| Formula | Symmetry | Theory | Remark | Result | lab value |
|---|---|---|---|---|---|
| Rb2MnS2 | Ibam | r2SCAN+rVV10 | - | hydrostatic pressure coefficient of the energy gap 132 meV/GPa; theoretical band gap volume deformation potential -3.71 eV; theoretical change in the smallest direct energy gap per unit volumetric strain -3.54 eV; slope of ln(magnetic moment) vs. ln(volume) 0.14; K 28.1 GPa | - |
| Sr3Pt2O6 | #15 | r²SCAN | - | hydrostatic pressure coefficient of the energy gap 18.2 meV/GPa; theoretical band gap volume deformation potential -1.97 eV; theoretical change in the smallest direct energy gap per unit volumetric strain -1.80 eV; K 108 GPa | - |
| Ba4Sb2SiS11 | #36 | r2SCAN+rVV10 | - | hydrostatic pressure coefficient of the energy gap -27.1 meV/GPa; theoretical band gap volume deformation potential 1.02 eV; theoretical change in the smallest direct energy gap per unit volumetric strain 1.14 eV; K 37.5 GPa | - |
| C12H9CdN3O4 | #2 | r2SCAN+rVV10 | - | hydrostatic pressure coefficient of the energy gap -43.9 meV/GPa; theoretical band gap volume deformation potential 0.78 eV; theoretical change in the smallest direct energy gap per unit volumetric strain 0.41 eV; K 17.7 GPa | - |
| PbAlO(BO3) | Pnma | r²SCAN | - | hydrostatic pressure coefficient of the energy gap -72.5 meV/GPa; theoretical band gap volume deformation potential 5.67 eV; theoretical change in the smallest direct energy gap per unit volumetric strain 6.39 eV; K 78.1 GPa | - |
| Fe2InSnO6 | #1 | r2SCAN+U | - | hydrostatic pressure coefficient of the energy gap 12.5 meV/GPa; theoretical band gap volume deformation potential -2.27 eV; theoretical change in the smallest direct energy gap per unit volumetric strain -2.94 eV; slope of ln(magnetic moment) vs. ln(volume) 0.14; K 182 GPa | - |
| NiTiO3 | #1 | r2SCAN+U | - | hydrostatic pressure coefficient of the energy gap -20.6 meV/GPa; theoretical band gap volume deformation potential 4.07 eV; theoretical change in the smallest direct energy gap per unit volumetric strain 4.18 eV; slope of ln(magnetic moment) vs. ln(volume) 0.07; K 198 GPa | - |
| RbZn2(BO3)Cl2 | R32 | r²SCAN | - | hydrostatic pressure coefficient of the energy gap 62.8 meV/GPa; theoretical band gap volume deformation potential -1.73 eV; theoretical change in the smallest direct energy gap per unit volumetric strain -1.31 eV; K 27.6 GPa | - |
| Cu2NiO4 | I41/a | r2SCAN+U | - | hydrostatic pressure coefficient of the energy gap -7.4 meV/GPa; theoretical band gap volume deformation potential 1.09 eV; theoretical change in the smallest direct energy gap per unit volumetric strain -0.75 eV; slope of ln(magnetic moment) vs. ln(volume) 0.01; K 148 GPa | - |
| Rb4MnBr6 | #167 | r2SCAN+U+rVV10 | - | hydrostatic pressure coefficient of the energy gap 109 meV/GPa; theoretical band gap volume deformation potential -1.87 eV; theoretical change in the smallest direct energy gap per unit volumetric strain -2.25 eV; slope of ln(magnetic moment) vs. ln(volume) 0.00; K 17.1 GPa | - |
| Ca2(PO4)Cl | Pbcm | r²SCAN | - | hydrostatic pressure coefficient of the energy gap 33.9 meV/GPa; theoretical band gap volume deformation potential -2.41 eV; theoretical change in the smallest direct energy gap per unit volumetric strain -2.86 eV; K 71.1 GPa | - |
| ordered InAs0.5P0.5 | #115 | r2SCAN+rVV10 | - | hydrostatic pressure coefficient of the energy gap 85.1 meV/GPa; theoretical band gap volume deformation potential -5.56 eV; theoretical change in the smallest direct energy gap per unit volumetric strain -5.56 eV; K 65.3 GPa | - |
| ScZrMoO6 | P42nm | r2SCAN+U | - | hydrostatic pressure coefficient of the energy gap -6.1 meV/GPa; theoretical band gap volume deformation potential 1.28 eV; theoretical change in the smallest direct energy gap per unit volumetric strain 1.28 eV; slope of ln(magnetic moment) vs. ln(volume) 0.44; K 210 GPa | - |
| Rb2SiOSe2 | #12 | r2SCAN+rVV10 | - | hydrostatic pressure coefficient of the energy gap 140 meV/GPa; theoretical band gap volume deformation potential -2.01 eV; theoretical change in the smallest direct energy gap per unit volumetric strain -2.18 eV; K 14.4 GPa | - |
| Sn(IO3)4 | #2 | r2SCAN+rVV10 | - | hydrostatic pressure coefficient of the energy gap 8.1 meV/GPa; theoretical band gap volume deformation potential -0.33 eV; theoretical change in the smallest direct energy gap per unit volumetric strain -1.17 eV; K 40.7 GPa | - |
| Tl2CrO4 | #62 | r²SCAN | - | hydrostatic pressure coefficient of the energy gap -121 meV/GPa; theoretical band gap volume deformation potential 3.11 eV; theoretical change in the smallest direct energy gap per unit volumetric strain 2.67 eV; K 25.7 GPa | - |
| rock-salt NaBr | Fm-3m | r2SCAN+rVV10 | - | hydrostatic pressure coefficient of the energy gap 144 meV/GPa; theoretical band gap volume deformation potential -3.49 eV; theoretical change in the smallest direct energy gap per unit volumetric strain -3.49 eV; K 24.3 GPa | pressure slope of the gap = 138 meV/GPa (NaCl structure, from shift of lowest exciton absorption peak, up to 3 kbar, UV absorption under pressure), bulk modulus = 19.6 GPa (298 K, compressibility) |
| Mo2OF8 | #12 | r2SCAN+U+rVV10 | - | hydrostatic pressure coefficient of the energy gap 0.6 meV/GPa; theoretical band gap volume deformation potential -0.01 eV; theoretical change in the smallest direct energy gap per unit volumetric strain -0.07 eV; slope of ln(magnetic moment) vs. ln(volume) 0.03; K 14.6 GPa | - |
| inverse spinel CuFe2O4 | #74 | r2SCAN+U | - | hydrostatic pressure coefficient of the energy gap -19.5 meV/GPa; theoretical band gap volume deformation potential 3.46 eV; theoretical change in the smallest direct energy gap per unit volumetric strain 3.74 eV; slope of ln(magnetic moment) vs. ln(volume) 0.14; K 178 GPa | - |
| Y2TiVO6 | #14 | r2SCAN+U | - | hydrostatic pressure coefficient of the energy gap -14.3 meV/GPa; theoretical band gap volume deformation potential 2.66 eV; theoretical change in the smallest direct energy gap per unit volumetric strain 2.70 eV; slope of ln(magnetic moment) vs. ln(volume) 0.26; K 185 GPa | - |
| Eu(ClO4)3 | #176 | r²SCAN | - | hydrostatic pressure coefficient of the energy gap 40.5 meV/GPa; theoretical band gap volume deformation potential -1.00 eV; theoretical change in the smallest direct energy gap per unit volumetric strain -1.00 eV; slope of ln(magnetic moment) vs. ln(volume) 0.16; K 24.8 GPa | - |
| ErCl3 | #12 | r2SCAN+rVV10 | 4f levels left out | hydrostatic pressure coefficient of the energy gap -331 meV/GPa; theoretical band gap volume deformation potential 4.19 eV; theoretical change in the smallest direct energy gap per unit volumetric strain 3.87 eV; K 12.7 GPa | - |
| CaZnVF6 | P-31c | r2SCAN+U | - | hydrostatic pressure coefficient of the energy gap 23.8 meV/GPa; theoretical band gap volume deformation potential -1.88 eV; theoretical change in the smallest direct energy gap per unit volumetric strain -1.92 eV; slope of ln(magnetic moment) vs. ln(volume) 0.01; K 78.9 GPa | - |
| Ba2MgB2S6 | #166 | r²SCAN | - | hydrostatic pressure coefficient of the energy gap -65.5 meV/GPa; theoretical band gap volume deformation potential 2.60 eV; theoretical change in the smallest direct energy gap per unit volumetric strain 2.60 eV; K 39.6 GPa | - |